Simulation summary

MACE-MPA-0 (machine-learned potential) gives TlAgMnSnCl6 (R3) a GH of 7.34 GPa, a VRH-averaged elastic modulus E of 20.33 GPa, an elastic constant C11 of 45.27 GPa, an elastic constant C12 of 26.25 GPa, an elastic constant C13 of 22.43 GPa and an elastic constant C33 of 36.14 GPa. PET-OMat-S (machine-learned potential) predicts that La2Ni2SnSiC2 (P4mm) has a GH of 44.59 GPa, a VRH-averaged elastic modulus E of 116.9 GPa, an elastic constant C11 of 149.5 GPa, an elastic constant C12 of 72.93 GPa, an elastic constant C13 of 76.67 GPa and an elastic constant C33 of 181.8 GPa.